Simulation summary

* the gas-phase dissociative ionization e⁻ + BH2(OSiMe3) → BH2 + OSiMe3⁺ (rearranged) + 2 e⁻: r2SCAN-D4//ωB97X-D3(BJ) (remark: not checked against measurements) thermodynamic threshold (T = 0 K) 12.37 eV
* gas-phase dissociative electron attachment e⁻ + TeHMe → TeH + CH3⁻: ωB97M-V//ωB97X-D3(BJ) (remark: not checked against measurements) thermodynamic threshold (T = 0 K) 2.13 eV
* amorphous In-Zn oxide (In:Zn = 5:1), In atom (bonded to 5 O and 1 H; to 6 O without the defect; 1.95 Å from the defect) at an O vacancy holding two H (charge +2; as one H on metal and a hydroxyl; the missing O was bonded to 4 In and 1 Zn; nearest metals Zn at 2.0 Å, In at 2.3 Å, In at 2.6 Å, In at 2.7 Å and In at 2.8 Å): DFT-r2SCAN (remark: not checked against measurements; a learned potential made the glass; without the cell's charged background, about 0.2 eV higher per unit of positive charge; with the core hole its sign may differ) initial-state In 1s core-level binding energy shift relative to the In average in the defect-free film 0.52 eV, In 1s BE shift (initial state only, same atom, defective minus pristine) 0.62 eV
* loss of one H atom from adsorbed CHNH2 to the Cu(111) surface, leaving CNH2* and H*: rev-vdW-DF2 (remark: this method missed its lab check) activation energy from the adsorbed reactant 0.81 eV